Hf2Mo3Si4 (P21/c, No. 14); HSE06; calculated VBM–CBM gap 0.00 eV